Relaxed structures from a DFT study of the aqueous cleavage of the Si-H bond of Si(CH3)3-H (a cluster model of hydrogen-rich SiC or SiCO) by OH⁻; 3 further explicit waters

They can include metastable forms and fragments. Learned potentials proposed many of the starting structures.

The reactants' complex (3 C, 17 H, 4 O and 1 Si atoms, charge -1, singlet), relaxed in B3LYP-D4 in a continuum of water:
25
pbc="F F F"
C -2.89 -0.76 -1.353
Si -1.272 -0.242 -0.562
C -1.388 -0.339 1.304
C -0.792 1.483 -1.111
H -0.207 -1.194 -1.021
O 1.571 2.074 2.064
O 1.64 -2.382 1.064
O 2.734 -0.006 1.003
O 2.578 0.081 -1.608
H -3.169 -1.784 -1.053
H -3.703 -0.082 -1.044
H -2.823 -0.732 -2.453
H -0.435 -0.055 1.778
H -1.644 -1.359 1.634
H -2.17 0.346 1.673
H 0.176 1.784 -0.68
H -1.553 2.213 -0.786
H -0.709 1.542 -2.208
H 0.891 2.33 1.426
H 0.987 -2.334 0.35
H 2.077 -1.465 1.061
H 3.665 -0.045 1.267
H 2.029 1.265 1.647
H 2.653 0.056 -0.594
H 1.756 -0.395 -1.798

The products' complex (3 C, 17 H, 4 O and 1 Si atoms, charge -1, singlet), relaxed in B3LYP-D4 in a continuum of water:
25
pbc="F F F"
C 2.133 -0.02 1.416
Si 0.461 0.378 0.648
C -0.826 0.397 2.021
C 0.554 2.106 -0.093
H -2.983 0.753 -1.053
O 0.074 -0.724 -0.49
O -2.114 -2.125 -0.173
O 1.722 -2.689 -0.995
O -0.446 0.05 -2.932
H 2.931 -0.021 0.653
H 2.406 0.721 2.187
H 2.125 -1.015 1.893
H -0.909 -0.592 2.503
H -1.822 0.662 1.627
H -0.566 1.131 2.802
H 0.822 2.853 0.674
H -0.414 2.404 -0.53
H 1.313 2.156 -0.892
H 1.106 -1.913 -0.787
H -2.346 -2.42 -1.065
H -1.271 -1.579 -0.294
H -3.04 1.472 -1.298
H 2.611 -2.308 -0.975
H -0.245 -0.226 -1.979
H -1.273 0.548 -2.867

An intermediate (3 C, 17 H, 4 O and 1 Si atoms, charge -1, singlet), relaxed in B3LYP-D4 in a continuum of water:
25
pbc="F F F"
C 0.946 -0.551 1.276
Si 0.001 -0.35 -0.36
C -1.301 -1.618 -0.913
C 0.332 1.128 -1.509
H 1.165 -1.225 -1.096
O -2.511 -0.874 2.442
O -1.343 0.677 0.634
O 3.508 -0.5 -1.637
O -0.254 2.876 1.64
H 1.959 -0.127 1.162
H 1.081 -1.627 1.486
H 0.477 -0.085 2.156
H -1.138 -1.906 -1.965
H -2.343 -1.276 -0.804
H -1.189 -2.538 -0.31
H -0.496 1.854 -1.553
H 1.226 1.672 -1.152
H 0.553 0.789 -2.535
H -2.068 -0.293 1.751
H -2.425 -1.773 2.093
H -2.048 0.974 0.04
H 3.437 0.46 -1.755
H 2.58 -0.784 -1.422
H -0.663 2.043 1.252
H 0.514 3.052 1.078

An intermediate (3 C, 17 H, 4 O and 1 Si atoms, charge -1, singlet), relaxed in B3LYP-D4 in a continuum of water:
25
pbc="F F F"
C 2.46 1.059 -1.044
Si 0.695 0.497 -0.818
C -0.239 0.585 -2.435
C -0.171 1.534 0.475
H -1.302 -2.126 0.444
O 1.714 -1.277 2.35
O -3.265 -0.772 -0.305
O -1.066 -1.447 2.829
O 0.788 -1.092 -0.3
H 2.493 2.106 -1.39
H 3.02 0.997 -0.096
H 2.981 0.438 -1.792
H -0.293 1.625 -2.798
H -1.27 0.213 -2.318
H 0.255 -0.022 -3.212
H 0.363 1.493 1.439
H -0.222 2.589 0.157
H -1.202 1.181 0.642
H 0.791 -1.32 2.685
H -2.464 -1.304 -0.009
H -2.889 0.067 -0.612
H -1.453 -0.559 2.887
H -1.2 -1.715 1.864
H 1.567 -1.222 1.38
H -0.09 -1.529 -0.022
